r²SCAN predicts that GeRh$_{6}$Sb$_{3}$Sr (P$\bar{6}$m2) has a mean Bader atomic volume of strontium of 17.0 Å3, a mean Bader atomic volume of rhodium of 17.7 Å3, a mean Bader atomic volume of germanium of 12.4 Å3 and a mean Bader atomic volume of antimony of 19.6 Å3.
r²SCAN predicts that Pd$_{12}$Sc$_{3}$Sn (P4/mmm) has a mean Bader atomic volume of scandium of 9.9 Å3, a mean Bader atomic volume of palladium of 17.3 Å3 and a mean Bader atomic volume of tin of 15.4 Å3.